Computed values

monoclinic ordered W$_{0.5}$Mo$_{0.5}$O$_{2}$ (space group #8), at 4.5 GPa by PBE+D3(BJ) -> hole mass (harmonic mean over directions) 0.416 m_e
orthorhombic Al$_{2}$AsPO$_{8}$ (space group #16), -2.4% biaxial strain in the (100) plane by PBE+D3(BJ) -> longest distance from P to its first shell of neighbours 1.571 Å, strain normal to the (100) plane 0.165 %
MnCoPt6 (space group P4mm), +0.5% uniaxial strain along [100] by PET-OMat-S (machine-learned potential) -> energy relative to the unstrained cell 0.155 meV/atom, uniaxial stress, positive in tension 0.675 GPa
orthorhombic CsPbI$_{2}$Br (space group #47), started as P21/m by r²SCAN (remark: doubtful: it includes the strain energy of another functional's geometry) -> energy relative to the Pmmm structure 0.05 meV/atom
tetragonal Na$_{4}$BaN$_{2}$ (space group #141) by GGA-PBEsol -> volume 22 Å³/atom
monoclinic TiNb$_{2}$Mo$_{5}$ (space group #8) by GGA-PBEsol -> computed band gap 0.0 eV
rhombohedral YGaO$_{3}$ (space group #155) by MACE-MPA-0 (machine-learned potential) -> volume 12 Å³/atom
trigonal Se (elemental selenium) (space group #152) by GGA-PBE (remark: doubtful: it relaxed to a cell whose proportions differ from the given one's by over 8%) -> bulk modulus 19 GPa; vs experiment: Se (hexagonal, P3121): bulk modulus = 9.1 GPa (298 K)
trigonal ordered In$_{0.5}$Ga$_{0.5}$As (space group #156), -3% biaxial strain in the (10-10) plane, other dimensions held by GGA-PBE -> mean distance to the nearest neighbour 2.488 Å, shortest distance from In to its first shell of neighbours 2.578 Å, longest distance from In to its first shell of neighbours 2.613 Å
monoclinic Cd$_{3}$Ga$_{2}$SnO$_{8}$ (space group #8), +2.4% biaxial strain in the (001) plane by HSE06@PBE -> computed band gap 2.0 eV
WMoS2Se2 (space group Pm), +3% biaxial strain in the (001) plane by PET-OMat-S+D3(BJ) (machine-learned potential) -> volume 19 Å³/atom
cubic MgCdCr$_{4}$Se$_{8}$ (space group #216), spins ferromagnetic by GGA-PBE -> net moment 0.9 μB/atom